clean InP (110) facet, reaction Si (adatom) + In (top layer) → Si (top layer) + In (adatom) (an adatom's exchange into the top layer), 1.47 nm² cell
functional: transition-state theory on RPBE//r2SCAN+rVV10
remark: not checked against measurements
common logarithm of the reaction rate constant over the barrier (s⁻¹) at T = 400 °C: 10.6
common logarithm of the reaction rate constant over the barrier (s⁻¹) at T = 550 °C: 11.0
common logarithm of the reaction rate constant over the barrier (s⁻¹) at T = 700 °C: 11.2

amorphous SiO2 with 2.1 OSiMe3 and 2.1 OH per nm², F atom (bonded to Si of the surface) of reacted MoF6 (split into CH3F5Mo (with CH3 from the slab, with no bond to the surface) and F (on Si)), coverage 0.69 per nm²
functional: HSE06 ΔSCF on r2SCAN+rVV10 geometries
remark: its lab check passed, but had no case like this; one small patch, and a learned potential made the glass; the surface is metastable, as it has a lower form; other products may be lower
F 1s binding energy (referenced to the vacuum level of the adsorbate-free surface, calibrated to one measured line): 691.54 eV

added hydrogen atom in amorphous Ti60Ni40, in one cell, at the most stable site, with nearby atoms Ti 1.89, Ti 1.90, Ti 1.90, Ti 1.94 Å away, without zero-point energy
functional: RPBE on rescaled r2SCAN geometries
remark: the same calculation in r2SCAN missed its lab check on diffusion barriers; a learned potential made the glass
ΔE_sol per atom from H2(g) at the lowest-energy site: -0.60 eV

the reaction SiHI3* → SiHI2* + I* on Si-terminated hexagonal MoSi2(10-11)
functional: harmonic transition-state theory on r2SCAN+rVV10//rev-vdW-DF2
remark: the same calculation in rev-vdW-DF2 missed its lab check on barriers; the saddle is mainly another motion than the bond's breaking; further bonds break past the saddle
log₁₀ of the forward rate constant k_f (s⁻¹) at 200 °C: 11.4
log₁₀ of the forward rate constant k_f (s⁻¹) at 300 °C: 11.7
log₁₀ of the forward rate constant k_f (s⁻¹) at 400 °C: 11.9
log10 of the reactive sticking coefficient at 300 °C: -0.3

the gas-phase dissociative ionization e⁻ + Ru(allyl)I → Ru(allyl)⁺ + I + 2 e⁻
functional: B2GP-PLYP-D3(BJ)//ωB97X-D3(BJ)
remark: not checked against measurements
thermodynamic threshold (T = 0 K): 9.65 eV

β-Ga2O3 (space group C2/m), Ge on Ga's site next to a vacancy of Ga, charge -2, on the Ga site with 4 O at 1.84 to 1.87 Å, atom: O with 2 Ga at 1.84 to 1.93 Å and 1 Ge at 1.94 Å, 1.8 Å from the defect
functional: DFT (r2SCAN)
QTAIM atomic charge of O in the ground state: -1.29 e
O Bader charge variation ΔQ with respect to the perfect lattice: 0.01 e

silicon carbide (SiC) (space group F-43m), 1/6[11-2](111) slip, in the glide set, with 2×10²⁰ free electrons per cm³
functional: HSE06 on r2SCAN geometries
remark: not checked against measurements
unstable stacking energy, atoms relaxed only perpendicular to the fault plane: 3138 mJ/m²
GSFE at full slip (normal relaxation only): 17.2 mJ/m²

slab model of the monoclinic HfO2 (001) surface (P21/c, free-standing, 6 cation layers), with 1 × (O replaced by NH) on each face per 26 Å² cell
functional: HSE06 on r2SCAN+rVV10 geometries
remark: not checked against measurements; sensitive to the arrangement of H
vacuum-level difference ΔE_vac between the two sides (absolute value): 0.00 eV
ionisation energy change ΔIE from the bare film (bulk band-edge reference, two-face average): -1.03 eV

O interstitial in amorphous In-Ga-O (In:Ga = 1:2), at a site where it rests at charge 0 as a peroxide ion, with O bonded to Ga at 2.01 Å, Ga at 2.10 Å, In at 2.45 Å, and O bonded to Ga at 1.94 Å, In at 2.33 Å
functional: hybrid DFT (HSE06)
remark: a learned potential made the glass; not checked against measurements, and a related check on crystals missed; a single hole may be bound too weakly; one site in one model
effective electron correlation energy (U): -1.04 eV

V_O near the a-HfO2/a-InGaZnO4 interface, 6.7 Å into the amorphous InGaZnO4 from interface 2, total charge 0, reaction: the O vacancy + H2 → 2 H on its cations
functional: hybrid DFT (HSE06)
remark: one path at one site in one model; may include a change elsewhere in the stack; the products have a lower arrangement; not checked against measurements
formation energy of the final state from the neutral site and gas-phase H2: 0.52 eV

Si in place of Hf at the 180° domain wall on (110) in polar orthorhombic (Pca21) Hf0.5Zr0.5O2, with the tetragonal pattern reversed and the polar layers in register, cations ordered in planes that alternate along c, charge 0, defect at (0, 0, 0) of the non-polar parent's cell, one defect per 74 Å² of wall
functional: r2SCAN on r2SCAN+rVV10 geometries
remark: not checked against measurements
abs(ΔE) between the two domains: 0.000 eV

diamond cubic silicon, nearest-neighbor As_{Si}–F_{i} pair, charge 0, atom: As with 4 Si at 2.41 to 2.63 Å, part of the defect
functional: HSE06 ΔSCF on r2SCAN geometries
remark: such values missed their lab check; one k-point can split like atoms by about 0.3 eV
ΔE_B(As 3d) relative to As_Si (q = +1): -0.74 eV

SiH2I2 adsorbed at the bare (110) facet of InP, coverage 0.68 per nm², intact
functional: ωB97M-V//r2SCAN+rVV10
remark: the same calculation in r2SCAN+rVV10 missed its lab check; at best metastable, as a reacted form is lower in r2SCAN+rVV10
adsorption energy (negative if bound): -1.04 eV

Pt(111) (clean surface), MoCl5 adsorbed, 1.07 nm² cell
functional: RPBE//r2SCAN+rVV10
remark: not checked against measurements; includes a change of the surface's moments; its electronic state is in doubt
molecular ΔE_ads (negative for binding): -0.42 eV

gas-phase reaction Mo(MeCp)(CO)(NO) + B(OH)(OSiH3)2 → MoH(OB(OSiH3)2)(MeCp)(CO)(NO), second reactant: a molecular model of boron's hydroxyl; surface modeled: silica
functional: transition-state theory with Eckart tunneling on PW6B95-D3(BJ)//ωB97X-D3(BJ)
remark: not checked against measurements
log₁₀[k_∞(100 °C)/(cm³ molec⁻¹ s⁻¹)]: -15.4
log₁₀[k_∞(200 °C)/(cm³ molec⁻¹ s⁻¹)]: -15.6
log₁₀[k_∞(300 °C)/(cm³ molec⁻¹ s⁻¹)]: -15.7
log₁₀[k_∞(400 °C)/(cm³ molec⁻¹ s⁻¹)]: -15.8

(10-10) face of beta-Si3N4 carrying 4.5 NH2 and 4.5 NH groups per square nanometer, etch step (*N)3Si(NH2) + HF(g) → (*N)3SiF + NH3(g) (HF replacing NH2, with a neighbouring group of the surface as the proton's relay), 1.32 nm² cell
functional: r2SCAN+rVV10
remark: not checked against measurements
initial-state adsorption energy E_ad (negative for binding): -0.90 eV
ΣE(isolated products) − ΣE(isolated reactants): -1.13 eV
energy of the adsorbed products relative to the separated reactants: -1.52 eV
E_des of the gaseous product: 0.38 eV

GaAs (space group F-43m), Si on Ga's site at the Ga core of the 30° Shockley partial, Burgers vector 1/6⟨112⟩, line along ⟨110⟩, glide plane (111), core structure: glide set, with its core atoms paired along the line, one defect per 16.0 Å of line
functional: HSE06 on r2SCAN geometries
remark: the same calculation in r2SCAN missed its lab check in Si; includes the potential of a charged line, which depends on the cell
defect–dislocation binding energy at E_F = E_V + 0.42 eV, positive for attraction: 0.67 eV
defect–dislocation binding energy at E_F = E_V + 1.27 eV, positive for attraction: 0.67 eV

HfO2 on Al2O3 (both amorphous), Hf atom (bonded to 8 O at 2.03 to 2.76 Å; 2.3 Å into the amorphous HfO2 from the interface) in a stack
functional: r2SCAN ΔSCF on HSE06 geometries
remark: atoms' shifts narrowly missed their lab check; one small model of the interface; the frozen core made Hf's shifts 21% too large in test molecules
Hf 4f XPS peak shift towards higher binding energy from the average position inside the amorphous HfO2: 0.41 eV

α-Al2O3 (space group R-3c), Ge on Al's site next to interstitial H, charge -1, spin 1/2, about C3 symmetry, nucleus: Al with 6 O at 1.80 to 1.99 Å, 3.83 Å from the atom with the most spin, mean of 3 alike
functional: PBEsol on HSE06 geometries
remark: the isotropic part lacks core polarization
isotropic hyperfine parameter a for ²⁷Al: 5.17 MHz
²⁷Al dipolar hyperfine coupling b (A_∥ = a_iso + 2b): 0.57 MHz

the aqueous cleavage of the Ge-Si bond of Ge(SiH3)(OH)2-SiH3 (a cluster model of SiGe) by HF with H3O⁺, 3 further explicit waters, etchant at 1 mol/L, its parts already together, associative path
functional: r2SCAN-D4/SMD//B3LYP-D4
remark: this method missed its lab check; in ωB97M-V/SMD it lies below a neighboring minimum, so is no barrier from that side
G_rel of transition state 2 (H transfer and Ge–Si bond rupture, 25 °C, zero at the isolated reactants): 155.8 kJ/mol
ΔG(TS3, 2 H transfers) vs. separated reactants at 25 °C: 144.1 kJ/mol

atomic Cl adsorbed on graphite(0001), coverage 0.77 per nm²
functional: r2SCAN+rVV10
adsorbate net charge from Bader analysis: -0.50 e
change in work function on adsorption (ΔΦ): 1.75 eV
absolute net spin population of the adsorbate from Hirshfeld analysis: 0.42 μ_B

amorphous In-Ga-Zn oxide (In:Ga:Zn = 2:1:1)
functional: DD-PBE0
remark: a learned potential made the glass; larger cells give narrower gaps
calculated band gap including tail states: 3.19 eV

H loss from cyclo[CCCH2CH2CCHCHCH2]* to the surface, giving cyclo[CCCH2CHCCHCHCH2]* + H*, on Rh(211)
functional: rev-vdW-DF2
remark: not checked against measurements
ΔE_rxn (species adsorbed separately): -0.13 eV

w-GaN, (0001) film at +1% biaxial strain, uniform polarization reversal through the layered hexagonal structure
functional: DFT (PBEsol)
remark: the same calculation in r2SCAN+rVV10 missed its lab check; real films switch at far lower fields
E_c,int from the path's maximum slope, forward direction: 41.3 MV/cm
homogeneous-switching coercive field from the path's steepest slope, backward: 41.3 MV/cm